Crystal, Symmetry, System, Theory, Remark, Result
SiC, F-43m, "slip by 1/2[1-10] on (111), in the shuffle set, under 3% tensile strain along the plane's normal, counting the work against that constant stress", LDA on r2SCAN geometries, not checked against measurements, γ_usf with in-plane atomic positions held fixed and relaxation along the plane normal 3664 mJ/m²
Ge, Fd-3m, "slip by 1/2[110] on (001), between atomic planes 1.42 Å apart", HSE06 on r2SCAN geometries, not checked against measurements; the cell has little or no gap, γ_usf with in-plane atomic positions held fixed and relaxation along the plane normal 2178 mJ/m²
titanium(IV) oxide (TiO₂), P4₂/mnm, "glide by [10-1] on the (101) slip plane, d = 0.76 Å between the atomic planes on either side of the cut", DFT-r2SCAN, "not checked against measurements; the crystal is soft or unstable, so it depends on the cell's height", "unstable SFE with both in-plane and out-of-plane relaxation 1910 mJ/m²; fraction of the full slip at which the generalized stacking fault energy peaks, also relaxed laterally 0.25"
AlN, P63mc, "slip by 1/3[-1-123] on (11-22), between atomic planes 1.01 Å apart", HSE06 on r2SCAN geometries, not checked against measurements, γ_usf with in-plane atomic positions held fixed and relaxation along the plane normal 3964 mJ/m²
IrAl, Pm-3m, "slip by [001] on (110), under 2% tensile biaxial strain in the plane", DFT-r2SCAN, not checked against measurements, "γ_usf with in-plane atomic positions held fixed and relaxation along the plane normal 2004 mJ/m²; fractional slip displacement at the energy maximum, relaxed only along the plane normal 0.5; peak restoring shear stress from the GSFE curve, normal-only relaxation 20.77 GPa"
CdS, P63mc, "slip by 1/3[-12-10] on (10-10), between atomic planes 2.36 Å apart, under 2% compressive biaxial strain in the plane", DFT-r2SCAN, not checked against measurements, "γ_usf with in-plane atomic positions held fixed and relaxation along the plane normal 470 mJ/m²; fractional slip displacement at the energy maximum, relaxed only along the plane normal 0.5; peak restoring shear stress from the GSFE curve, normal-only relaxation 3.84 GPa"
aluminium arsenide (AlAs), F-43m, "γ-line for a rigid shift of 1/2[1-10] on the (111) plane, glide-type plane, not shuffle", HSE06 on r2SCAN geometries, not checked against measurements, γ_usf with in-plane atomic positions held fixed and relaxation along the plane normal 3991 mJ/m²
indium monophosphide (InP), F-43m, "γ-line for a rigid shift of 1/6[11-2] on the (111) plane, slip between the narrowly spaced planes (glide set), 10×10²⁰ conduction electrons per cubic centimetre", LDA on r2SCAN geometries, not checked against measurements, γ_usf with in-plane atomic positions held fixed and relaxation along the plane normal 1144 mJ/m²; GSFE at full slip (normal relaxation only) 20.6 mJ/m²
boron nitride (BN), F-43m, "γ-line for a rigid shift of 1/2[1-10] on the (111) plane, shuffle-type slip, 10×10²⁰ e⁻/cm³ of free carriers", PBEsol on r2SCAN geometries, not checked against measurements, unstable SFE with both in-plane and out-of-plane relaxation 6119 mJ/m²
iron monoaluminide (FeAl), Pm-3m, γ-line for a rigid shift of 1/2[1-11] on the (110) plane, RPBE on r2SCAN geometries, not checked against measurements, γ_usf with in-plane atomic positions held fixed and relaxation along the plane normal 756 mJ/m²; GSFE at full slip (normal relaxation only) 233 mJ/m²
carbon (C), Fd-3m, "γ-line for a rigid shift of 1/6[11-2] on the (111) plane, glide set, on the plane adjacent to a pre-existing intrinsic stacking fault, as in twinning", DFT-r2SCAN, not checked against measurements, "unstable SFE with respect to the perfect crystal, out-of-plane relaxation only 5997 mJ/m²; fractional slip displacement at the energy maximum, relaxed only along the plane normal 0.5; peak restoring shear stress from the GSFE curve, normal-only relaxation 136.37 GPa; total fault energy after complete slip with respect to the perfect lattice (normal relaxation only) 251 mJ/m²"
tungsten monocarbide (WC), P-6m2, γ-line for a rigid shift of 1/3[2-1-10] on the (01-11) plane, LDA on r2SCAN geometries, not checked against measurements, γ_usf with in-plane atomic positions held fixed and relaxation along the plane normal 3686 mJ/m²
boron monoarsenide (BAs), F-43m, "γ-line for a rigid shift of 1/2[110] on the (001) plane, d = 1.20 Å between the atomic planes on either side of the cut", PBEsol on r2SCAN geometries, not checked against measurements, γ_usf with in-plane atomic positions held fixed and relaxation along the plane normal 4635 mJ/m²
elemental silicon (Si), P6₃/mmc, "γ-line for a rigid shift of 1/3[1-100] on the (0001) plane, glide-type plane, not shuffle", DFT-r2SCAN, not checked against measurements, "γ_usf with in-plane atomic positions held fixed and relaxation along the plane normal 1900 mJ/m²; fractional slip displacement at the energy maximum, relaxed only along the plane normal 0.5; peak restoring shear stress from the GSFE curve, normal-only relaxation 28.79 GPa; GSFE at full slip (normal relaxation only) -45.2 mJ/m²"
Ti₂AlC, P6₃/mmc, "γ-line for a rigid shift of 1/3[2-1-10] on the (01-10) plane, d = 0.88 Å between the atomic planes on either side of the cut", PBEsol on r2SCAN geometries, not checked against measurements, γ_usf with in-plane atomic positions held fixed and relaxation along the plane normal 2792 mJ/m²
copper dialuminide (CuAl₂), I4/mcm, "glide by [001] on the (110) slip plane, d = 1.35 Å between the atomic planes on either side of the cut", DFT-r2SCAN, not checked against measurements, "γ_usf with in-plane atomic positions held fixed and relaxation along the plane normal 649 mJ/m²; fractional slip displacement at the energy maximum, relaxed only along the plane normal 0.33; peak restoring shear stress from the GSFE curve, normal-only relaxation 6.19 GPa"
cadmium(II) telluride (CdTe), F-43m, "γ-line for a rigid shift of 1/2[110] on the (001) plane, d = 1.64 Å between the atomic planes on either side of the cut", PBEsol on r2SCAN geometries, not checked against measurements, γ_usf with in-plane atomic positions held fixed and relaxation along the plane normal 961 mJ/m²
rhenium (Re), P6₃/mmc, "γ-line for a rigid shift of 1/3[1-100] on the (0001) plane, in-plane biaxial strain of −2% (negative = compressive)", RPBE on r2SCAN geometries, not checked against measurements, γ_usf with in-plane atomic positions held fixed and relaxation along the plane normal 716 mJ/m²; GSFE at full slip (normal relaxation only) 202 mJ/m²
beryllium selenide (BeSe), F-43m, "γ-line for a rigid shift of 1/2[1-10] on the (111) plane, glide-type plane, not shuffle", LDA on r2SCAN geometries, not checked against measurements, unstable SFE with both in-plane and out-of-plane relaxation 1115 mJ/m²
beryllium monoxide (BeO), P6₃mc, "γ-line for a rigid shift of 1/3[-12-10] on the (10-10) plane, interplanar spacing at the slip plane 1.55 Å, 2% biaxial compressive strain in the slip plane", LDA on r2SCAN geometries, not checked against measurements, γ_usf with in-plane atomic positions held fixed and relaxation along the plane normal 2614 mJ/m²
palladium (Pd), Fm-3m, γ-line for a rigid shift of 1/2[1-10] on the (111) plane, RPBE on r2SCAN geometries, not checked against measurements, unstable SFE with both in-plane and out-of-plane relaxation 195 mJ/m²
zinc telluride (ZnTe), F-43m, "γ-line for a rigid shift of 1/2[1-10] on the (111) plane, shuffle set, 2% biaxial tensile strain in the slip plane", DFT-r2SCAN, not checked against measurements, "γ_usf with in-plane atomic positions held fixed and relaxation along the plane normal 792 mJ/m²; fractional slip displacement at the energy maximum, relaxed only along the plane normal 0.5; peak restoring shear stress from the GSFE curve, normal-only relaxation 6.09 GPa"
ruthenium monoaluminide (RuAl), Pm-3m, glide by [001] on the (100) slip plane, RPBE on r2SCAN geometries, not checked against measurements, γ_usf with in-plane atomic positions held fixed and relaxation along the plane normal 1772 mJ/m²
scandium trialuminide (Al₃Sc), Pm-3m, "γ-line for a rigid shift of 1/6[11-2] on the (111) plane, d = 2.36 Å between the atomic planes on either side of the cut", DFT-r2SCAN, not checked against measurements, "γ_usf with in-plane atomic positions held fixed and relaxation along the plane normal 621 mJ/m²; fractional slip displacement at the energy maximum, relaxed only along the plane normal 0.74; peak restoring shear stress from the GSFE curve, normal-only relaxation 7.91 GPa; GSFE at full slip (normal relaxation only) 571 mJ/m²"
cobalt disilicide (CoSi₂), Fm-3m, "γ-line for a rigid shift of 1/2[1-10] on the (111) plane, slip between atomic layers 1.54 Å apart, 3% compression along the plane normal, energies as enthalpies at fixed normal stress", PBEsol on r2SCAN geometries, not checked against measurements, unstable SFE with both in-plane and out-of-plane relaxation 1195 mJ/m²
lead monotelluride (PbTe), Fm-3m, γ-line for a rigid shift of 1/6[-1-12] on the (111) plane, LDA on r2SCAN geometries, "not checked against measurements; the crystal is soft or unstable, so it depends on the cell's height", γ_usf with in-plane atomic positions held fixed and relaxation along the plane normal 356 mJ/m²; GSFE at full slip (normal relaxation only) 325 mJ/m²
CuZn, Pm-3m, glide by [001] on the (100) slip plane, LDA on r2SCAN geometries, not checked against measurements, γ_usf with in-plane atomic positions held fixed and relaxation along the plane normal 1212 mJ/m²
gallium mononitride (GaN), P6₃mc, "γ-line for a rigid shift of 1/3[1-100] on the (0001) plane, slip between the narrowly spaced planes (glide set), 10×10²⁰ conduction electrons per cubic centimetre", PBEsol on r2SCAN geometries, not checked against measurements, γ_usf with in-plane atomic positions held fixed and relaxation along the plane normal 1805 mJ/m²; GSFE at full slip (normal relaxation only) 27.2 mJ/m²
titanium(III) nitride (TiN), Fm-3m, γ-line for a rigid shift of 1/2[1-10] on the (111) plane, LDA on r2SCAN geometries, not checked against measurements, γ_usf with in-plane atomic positions held fixed and relaxation along the plane normal 2689 mJ/m²
indium mononitride (InN), P6₃mc, "γ-line for a rigid shift of 1/3[-12-10] on the (10-10) plane, short-spacing cut, adjacent atomic layers separated by 1.02 Å", PBEsol on r2SCAN geometries, not checked against measurements, γ_usf with in-plane atomic positions held fixed and relaxation along the plane normal 2247 mJ/m²
aluminium (Al), Fm-3m, γ-line for a rigid shift of 1/6[11-2] on the (111) plane, DFT-r2SCAN, not checked against measurements, "γ_usf with in-plane atomic positions held fixed and relaxation along the plane normal 218 mJ/m²; fractional slip displacement at the energy maximum, relaxed only along the plane normal 0.62; peak restoring shear stress from the GSFE curve, normal-only relaxation 3.46 GPa; GSFE at full slip (normal relaxation only) 157 mJ/m²"
MoSi2, I4/mmm, "slip by 1/2[1-11] on (110), between atomic planes 2.26 Å apart", LDA on r2SCAN geometries, not checked against measurements, unstable SFE with both in-plane and out-of-plane relaxation 2118 mJ/m²